First-principles data

RaSi4O9 (20-21) surface (P321)
functional: DFT (r2SCAN)
remark: perhaps lowered by a distortion
surface energy γ: 1.33 J/m2

Rh2CdGe (102) surface (P4/mmm)
functional: DFT (r2SCAN)
surface energy γ: 1.28 J/m2